First-principles data

With r2SCAN, we obtain for rhombohedral Au2CuSb2Sn (R3m) (remark: doubtful: it relaxed to a cell whose proportions differ from the given one's by over 8%) a V/N of 24.3 Å^3/atom. With rVV10, we obtain for trigonal ZnGa2SnO6 (P-3m1) (remark: doubtful: two programs disagree under rVV10) a second-order elastic constant C33 of 65.44 GPa.